{"formula": "YAl3N4", "sg": "Cm, no. 8", "case": "interstitial O (O_i), chemically ordered alloy", "xc": "r2SCAN with HSE06 band edges", "remark": "a lower state may be missing", "most positive thermodynamically stable charge state [e]": 2}
{"formula": "cubic Sc2O3", "sg": "Ia-3", "case": "Ni on Sc's site, on the 8a site with 6 O neighbours at a mean 2.12 Å", "xc": "HSE06 hybrid DFT", "remark": "a charge may not be stable; the carriers may be the host's own; this method missed its lab check", "most positive thermodynamically stable charge state [e]": 3}
{"formula": "zinc-blende boron monophosphide", "sg": "F-43m, no. 216", "case": "Te at the P position (Te_P)", "xc": "DD-RSH-CAM", "remark": "a further charge may be stable; this method missed its lab check", "most positive thermodynamically stable charge state [e]": 1, "q_min (lowest stable charge state) [e]": 0.00}
{"formula": "Ga3AlP4", "sg": "P-43m, no. 215", "case": "Zn at the Al position (Zn_Al), chemically ordered alloy", "xc": "HSE06 hybrid DFT", "remark": "not checked against measurements", "most positive thermodynamically stable charge state [e]": 0.00, "q_min (lowest stable charge state) [e]": -1}
{"formula": "ferroelectric lithium metatantalate", "case": "Pt at the Li position (Pt_Li)", "xc": "DD-RSH-CAM", "remark": "a further charge may be stable; the carriers may be the host's own; a charge may not be stable", "most positive thermodynamically stable charge state [e]": 6}
{"formula": "InAlP2", "sg": "P-4m2, no. 115", "case": "Co at the In position (Co_In)", "xc": "HSE06 hybrid DFT", "remark": "this method missed its lab check", "most positive thermodynamically stable charge state [e]": 0.00, "q_min (lowest stable charge state) [e]": -1}
{"formula": "inverse spinel dizinc stannate", "sg": "P4_122, no. 91", "case": "interstitial Ag (Ag_i)", "xc": "r2SCAN with HSE06 band edges", "remark": "a lower state may be missing; a charge may not be stable; the carriers may be the host's own; the guest may have taken a host atom's site", "most positive thermodynamically stable charge state [e]": 4}
{"formula": "ferroelectric LN", "sg": "R3c, no. 161", "case": "Gd at the Nb position (Gd_Nb)", "xc": "DD-RSH-CAM", "remark": "a further charge may be stable", "most positive thermodynamically stable charge state [e]": 4, "q_min (lowest stable charge state) [e]": -2}
{"formula": "InAl3P4", "sg": "P-43m", "case": "Mn on In's site, an ordered alloy", "xc": "r2SCAN with HSE06 band edges", "remark": "this method missed its lab check", "most positive thermodynamically stable charge state [e]": 1, "q_min (lowest stable charge state) [e]": -1}
{"formula": "GaAlSb2", "sg": "P-4m2, no. 115", "case": "S at the Sb position (S_Sb), chemically ordered alloy", "xc": "DD-RSH-CAM", "remark": "this method missed its lab check", "most positive thermodynamically stable charge state [e]": 1, "q_min (lowest stable charge state) [e]": 0.00}
{"formula": "stibnite Sb2S3", "sg": "Pnma", "case": "P on Sb's site, on the 4c site with 6 S neighbours at a mean 2.84 Å", "xc": "DD-RSH-CAM", "remark": "a lower state may be missing", "most positive thermodynamically stable charge state [e]": 2}
{"formula": "rhombohedral bismuth triselenide", "sg": "R-3m, no. 166", "case": "interstitial Na (Na_i)", "xc": "DD-RSH-CAM", "remark": "a lower state may be missing; this method missed its lab check", "most positive thermodynamically stable charge state [e]": 1, "q_min (lowest stable charge state) [e]": 0.00}
{"formula": "α-As2Te3", "sg": "C2/m", "case": "Ca on As's site, on the 4i site with 3 Te neighbours at a mean 2.67 Å", "xc": "r2SCAN+rVV10 with HSE06 band edges", "remark": "a charge may not be stable; a further charge may be stable; this method missed its lab check", "most positive thermodynamically stable charge state [e]": 1, "q_min (lowest stable charge state) [e]": -1}
{"formula": "Mg3CdTe4", "sg": "P-43m, no. 215", "case": "N at the Te position (N_Te), chemically ordered alloy", "xc": "HSE06 hybrid DFT", "remark": "a lower state may be missing; a further charge may be stable; not checked against measurements", "most positive thermodynamically stable charge state [e]": 1, "q_min (lowest stable charge state) [e]": -1}
{"formula": "anatase titania", "case": "In at the Ti position (In_Ti)", "xc": "DD-RSH-CAM", "remark": "a further charge may be stable; this method missed its lab check", "most positive thermodynamically stable charge state [e]": 3, "q_min (lowest stable charge state) [e]": -1}
{"formula": "Al7BN8", "sg": "Cm, no. 8", "case": "Gd at the Al position (Gd_Al), ordered-alloy cell, site 4b, N coordination number 4, mean interatomic distance to these N atoms 1.90 Å", "xc": "DD-RSH-CAM", "remark": "a further charge may be stable", "most positive thermodynamically stable charge state [e]": 2}
{"formula": "tetragonal barium titanium oxide", "case": "Rh at the Ba position (Rh_Ba)", "xc": "HSE06 hybrid DFT", "remark": "the perfect host is probably unstable at 0 K; a charge may not be stable", "most positive thermodynamically stable charge state [e]": 3}
{"formula": "hexagonal lanthanum(III) oxide", "sg": "P-3m1, no. 164", "case": "Fe at the La position (Fe_La)", "xc": "r2SCAN with HSE06 band edges", "remark": "a further charge may be stable; this method missed its lab check", "most positive thermodynamically stable charge state [e]": 3}
{"formula": "MgZn7Se8", "sg": "F-43m", "case": "Cu on Mg's site, an ordered alloy", "xc": "r2SCAN with HSE06 band edges", "remark": "a further charge may be stable; this method missed its lab check", "most positive thermodynamically stable charge state [e]": 0.00, "q_min (lowest stable charge state) [e]": -1}
{"formula": "rhombohedral antimony tritelluride", "case": "interstitial Li (Li_i)", "xc": "r2SCAN+rVV10 with HSE06 band edges", "remark": "a lower state may be missing; this method missed its lab check", "most positive thermodynamically stable charge state [e]": 1, "q_min (lowest stable charge state) [e]": 0.00}
{"formula": "GaAl3P4", "sg": "P-43m, no. 215", "case": "Ag at the Al position (Ag_Al), chemically ordered alloy", "xc": "r2SCAN with HSE06 band edges", "most positive thermodynamically stable charge state [e]": 1, "q_min (lowest stable charge state) [e]": -2}
{"formula": "galena (lead sulphide)", "case": "Au at the Pb position (Au_Pb)", "xc": "r2SCAN+rVV10 with HSE06 band edges", "remark": "this method missed its lab check", "most positive thermodynamically stable charge state [e]": 0.00, "q_min (lowest stable charge state) [e]": -1}
{"formula": "rutile MgF2", "sg": "P42/mnm", "case": "Bi on Mg's site", "xc": "HSE06 hybrid DFT", "remark": "a charge may not be stable; the carriers may be the host's own", "most positive thermodynamically stable charge state [e]": 3}
{"formula": "hafnium zirconate", "sg": "P-1, no. 2", "case": "P at the O position (P_O), ordered alloy, Wyckoff position 2i with 1 Hf, 2 Zr and 1 O neighbors at an average distance of 2.20 Å", "xc": "r2SCAN with HSE06 band edges", "remark": "this method missed its lab check", "most positive thermodynamically stable charge state [e]": 7}
{"formula": "HfSiO4", "sg": "I41/amd", "case": "interstitial Pd", "xc": "DD-RSH-CAM", "remark": "a lower state may be missing; a further charge may be stable; this method missed its lab check", "most positive thermodynamically stable charge state [e]": 4}
{"formula": "B-niobia", "case": "Br at the O position (Br_O), 4e Wyckoff site, 2 Nb neighbours, mean distance 1.93 Å", "xc": "DD-RSH-CAM", "remark": "a further charge may be stable; this method missed its lab check", "most positive thermodynamically stable charge state [e]": 7, "q_min (lowest stable charge state) [e]": 0.00}
{"formula": "polar orthorhombic zirconium oxide", "case": "Sn at the Zr position (Sn_Zr)", "xc": "DD-RSH-CAM", "remark": "a further charge may be stable", "most positive thermodynamically stable charge state [e]": 0.00, "q_min (lowest stable charge state) [e]": -2}
{"formula": "Al4Sb3As", "sg": "P-43m, no. 215", "case": "Sn at the As position (Sn_As), chemically ordered alloy", "xc": "DD-RSH-CAM", "remark": "this method missed its lab check", "most positive thermodynamically stable charge state [e]": 0.00, "q_min (lowest stable charge state) [e]": -1}
{"formula": "α-bismuth(III) telluride", "case": "K at the Bi position (K_Bi)", "xc": "r2SCAN+rVV10 with HSE06 band edges", "remark": "a further charge may be stable; this method missed its lab check", "most positive thermodynamically stable charge state [e]": 0.00, "q_min (lowest stable charge state) [e]": -2}
{"formula": "GaAl7N8", "sg": "Cm, no. 8", "case": "interstitial Pd (Pd_i), chemically ordered alloy", "xc": "HSE06 hybrid DFT", "remark": "a lower state may be missing; a charge may not be stable; this method missed its lab check", "most positive thermodynamically stable charge state [e]": 3}
{"formula": "luzonite Ga3AlAs4", "sg": "P-43m, no. 215", "case": "Nb at the Ga position (Nb_Ga), chemically ordered alloy", "xc": "HSE06 hybrid DFT", "most positive thermodynamically stable charge state [e]": 1, "q_min (lowest stable charge state) [e]": 0.00}
{"formula": "zinc-blende CdS", "sg": "F-43m", "case": "Rh on Cd's site", "xc": "r2SCAN with HSE06 band edges", "most positive thermodynamically stable charge state [e]": 2, "q_min (lowest stable charge state) [e]": 0.00}